First-principles data

DFT-PBE gives CGa3Ni9 (P4/mmm, #123) a DOS within ~0.4 eV of EF of 0.688 states/eV per atom.
rSCAN gives CHf3Mo3N5 (P3m1, #156) a DOS within ~0.4 eV of EF of 0.480 states/eV per atom.
WC predicts that Hf2TiN3 (C2/m) has a DOS within ~0.4 eV of EF of 0.339 states/eV per atom.
DFT-PBE predicts that Hf2Ti5N7 (Immm) (-3.6% biaxial strain in the (001) plane) has a DOS within ~0.4 eV of EF of 0.362 states/eV per atom.
DFT-PBE predicts that Co2Ge (Pnma) (-1.5% uniaxial strain along [100]) has a DOS within ~0.4 eV of EF of 1.019 states/eV per atom, a spin polarization P close to the Fermi level of -28.00 %, a largest atomic spin magnetic moment of 0.764 μ_B, an elastic strain energy of 1.884 meV atom⁻¹ and an applied uniaxial stress (σ > 0 for tension) of -3.446 GPa.
DFT-r2SCAN gives CoFe3Ni5Pt3 (Pmm2, #25) (+3% (001) biaxial strain) a DOS within ~0.4 eV of EF of 0.610 states/eV per atom, a spin polarization P close to the Fermi level of -54.68 % and a largest atomic spin magnetic moment of 3.293 μ_B.
DFT-PBEsol gives ordered NiGe0.125Si0.875 (Pm, #6) (-1.5% (100) biaxial strain) a DOS within ~0.4 eV of EF of 0.263 states/eV per atom, an elastic strain energy of 4.782 meV atom⁻¹ and an average of the two in-plane principal stresses (tension taken as positive) of -4.293 GPa.
rSCAN gives CrN3NbTi (P-3m1, #164) (+1.2% strain applied along the [0001] axis) a DOS within ~0.4 eV of EF of 0.399 states/eV per atom, a spin polarization P close to the Fermi level of 0.40 % and a largest atomic spin magnetic moment of 2.565 μ_B.
optB88-vdW predicts that HfSi2Ta (Pmm2, #25) (at 2.5 gigapascals) has a DOS within ~0.4 eV of EF of 0.457 states/eV per atom.
DFT-PBE predicts that Ir3Ge7-type trimolybdenum heptaantimonide (at 4 gigapascals) (remark: doubtful) has a DOS within ~0.4 eV of EF of 0.717 states/eV per atom.
DFT-PBE predicts that Hf3Si5W4 (Cm, #8) (+1.5% (001) biaxial strain) has a DOS within ~0.4 eV of EF of 0.515 states/eV per atom, an elastic strain energy of 6.117 meV atom⁻¹ and an average of the two in-plane principal stresses (tension taken as positive) of 3.756 GPa.
optB88-vdW predicts that Ti3Ta3Al2C4 (P-3m1) has a DOS within ~0.4 eV of EF of 0.295 states/eV per atom.
DFT-r2SCAN gives Se8TaW3 (Pmm2, #25) (remark: doubtful) a DOS within ~0.4 eV of EF of 0.242 states/eV per atom.
PW91 gives palladium (remark: doubtful: the average over energy may be far from the value at the Fermi level itself, and can even change the other way) a DOS within ~0.4 eV of EF of 1.669 states/eV per atom.
revTPSS gives Mo3WSi8 (Immm) a DOS within ~0.4 eV of EF of 0.110 states/eV per atom.
DFT-PBE predicts that Co2NiRuSi8 (Cmmm, #65) (-2% (001) biaxial strain) has a DOS within ~0.4 eV of EF of 0.319 states/eV per atom.